First-principles data

With r2SCAN+U, we obtain for Cs3NiO2(O2)2 (P-1) a density of 4.06 g/cm³ and an energy above competing phases of 4 meV/atom.
With r²SCAN, we obtain for rhombohedral NiMnO$_{3}$ (R3c) an energy of formation of -1.68 eV per atom.